Simulation summary

Formula & Space group & Case & Functional & Remark & Result \\
\hline
Hf2GeN & P63/mmc & -1.2% biaxial strain in the (0001) plane & HSE06 & without LO-TO splitting & ω_max(Γ) 555 1/cm \\
Na2Cu2SnTe4 & C2/m & - & BEEF-vdW & - & mean density of states in a window of roughly ±0.2 eV centred on E_F 0.423 states/eV per atom \\
CuS & #131 & - & HSE06 & - & calculated E_gap 0.00 eV \\
Li2BaSiO4 & I-42m & - & PBEsol & - & enthalpy of formation -2.67 eV atom⁻¹ \\
La2SeSCl2 & #31 & - & r2SCAN+D4 & - & electron effective mass 0.74 m_0 \\
Rb3Na2I5 & #71 & - & PET-OMat-S (machine-learned potential) & - & modulus of rigidity (Hill average) 4.76 GPa; Young's modulus E in the Hill approximation 12.47 GPa; maximum zone-centre vibrational frequency of the computational cell 158.7 1/cm; ν (Hill average) 0.309; isotropic aggregate V_P 2.195 km/s; transverse wave speed c_T in a polycrystalline solid 1.154 km/s \\
Ta8Ni3C & #89 & - & PBEsol & - & bulk modulus B_0 244 GPa \\
hcp Ir & #194 & - & PET-OMat-S (machine-learned potential) & without LO-TO splitting & ω_max(Γ) 195 1/cm \\
CdIn2GeSbAs3 & #8 & +1.5% uniaxial strain along [010], other dimensions held & PBEsol & doubtful: differences from other cells or methods may come from unequal k-meshes, smearings or other settings & lowest zone-center optical phonon frequency (negative if imaginary) 41.58 1/cm \\
Na2SiP2 & #72 & - & PBEsol & - & transverse wave speed c_T in a polycrystalline solid 2.462 km/s; Debye temperature from elastic wave velocities 295.1 K \\
In2BaCl2Br2 & #12 & - & M08-HX & - & calculated E_gap 4.60 eV \\
Zr6Ti4ZnAg & #139 & - & PBEsol & - & calculated E_gap 0.00 eV \\
Rh2IrSb & I4/mmm & - & HSE06 & - & volume per atom 15.0 Å3/atom \\
HfIrRh2 & P4/mmm & - & rSCAN & doubtful: the average over energy may be far from the value at the Fermi level itself, and can even change the other way & mean density of states in a window of roughly ±0.2 eV centred on E_F 0.794 states/eV per atom \\
TiTa2Nb5 & I4/mmm & on the lattice of TiTa2W5 & HISS+SOC & - & calculated E_gap 0.00 eV \\
Mg2LaHgP3 & P63/mmc & +2.4% uniaxial strain along [11-20] & optPBE-vdW & doubtful: differences from other cells or methods may come from unequal k-meshes, smearings or other settings & lowest zone-center optical phonon frequency (negative if imaginary) 21.18 1/cm \\